Calculated properties

* zinc-blende NaCl: PET-OMat-S+D3(BJ) (machine-learned potential) formation energy per atom -1.95 eV per atom; vs expt.: NaCl (Fm-3m): formation enthalpy -411 kJ/mol (298 K, bomb calorimetry)